Compound & Space group & Case & Functional & Remark & Formation energy E$_f$ [eV] \\
\hline
Ti3Ir2Ge3 & P-62m & neutral Ge vacancy, 24-atom cell, from the pure elements & vdW-DF2 & - & 0.98 \\
Sc$_6$AlSn intermetallic & P4/mmm, No. 123 & neutral vacant Sn site ($\mathrm{Vac_{Sn}}$), 32-atom supercell, referenced to the pure elements & SevenNet-0 (machine-learned potential) & - & 3.24 \\
Ga2B4As3Sb3 & P3m1 & neutral As-on-B antisite (site 2 of 4), 36-atom cell, from the pure elements & PBEsol+D3(BJ) & doubtful: it includes the strain energy of another functional's geometry & 1.85 \\
hafnium rhodium carbide (Hf$_2$Rh$_6$C) & Fm$\bar{3}$m, No. 225 & neutral vacant C site ($\mathrm{Vac_{C}}$), 36-atom supercell, referenced to the pure elements & PBEsol & - & 0.60 \\
MgCd4Zn3S8 & Cm & neutral Zn-on-Cd antisite (site 3 of 4), 32-atom cell, from the pure elements & r2SCAN & - & -0.36 \\
MoCr$_4$Pt intermetallic & F$\bar{4}$3m, No. 216 & neutral Mo-on-Pt antisite ($\mathrm{Mo_{Pt}}$), 24-atom supercell, referenced to the pure elements & PBEsol & - & 0.62 \\
Mg2YCu9 & C2/m & neutral Mg vacancy, 36-atom cell, from the pure elements & PET-MAD-S 1.6 (machine-learned potential) & - & 2.02 \\
Hf3ZrRu4 & Pmmm & neutral Hf vacancy (site 2 of 2), 32-atom cell, from the pure elements & HSE06 & doubtful: it includes the strain energy of another functional's geometry & 4.55 \\
tantalum niobium vanadium carbide (Ta$_4$Nb$_3$VC$_8$) & P2/m, No. 10 & neutral O interstitial defect ($\mathrm{O_{i}}$), 32-atom supercell, referenced to the pure elements & SCAN+rVV10 & doubtful: it includes the strain energy of another functional's geometry & 1.68 \\
KTaN2 & I-42d & neutral K vacancy, 32-atom cell, from the pure elements & r2SCAN & - & 3.28 \\
Fe$_6$BSi$_2$ & P31m, No. 157 & neutral vacant Fe site ($\mathrm{Vac_{Fe}}$) (14-fold site), 27-atom supercell, referenced to the pure elements & PBEsol & - & 2.12 \\
EuBrI & Pnma, No. 62 & neutral vacant Br site ($\mathrm{Vac_{Br}}$), 24-atom supercell, referenced to the pure elements & HSE06 & doubtful: it includes the strain energy of another functional's geometry & 3.62 \\